At the r2SCAN on r2SCAN+rVV10 geometries level, a B atom (bonded to 3 C, and to N of the surface) of intact adsorbed BMe3 on bare TiN(100) surface (coverage 0.86 per nm²) shows an initial-state Bader charge of B (no core hole) of 1.96 e.